{"formula": "KRhS2", "sg": "#160", "xc": "r2SCAN+rVV10", "harmonic mean of the directional hole effective masses [m_e]": 1.365}
{"formula": "SnC", "sg": "P63mc", "case": "-1.6% uniaxial strain along [11-20]", "xc": "GGA-PBEsol", "harmonic mean of the directional hole effective masses [m_e]": 0.221, "strain-induced change in total energy [meV per atom]": 3.236, "σ_uniaxial (tensile > 0) [GPa]": -3.895}